Calculated properties

Al in Fm-3m, V substituting for Al at an intrinsic stacking fault (ISF) on (111); DFT-r2SCAN; local magnetic moment on V in the site adjacent to the fault plane 1.60 μB; m_V away from the fault (bulk-like site) 1.63 μB
Ag in Fm-3m, V substituting for Ag at the unstable stacking fault for 1/6[11-2] slip on (111); DFT-r2SCAN; local magnetic moment on V in the site adjacent to the fault plane 2.92 μB; m_V away from the fault (bulk-like site) 2.90 μB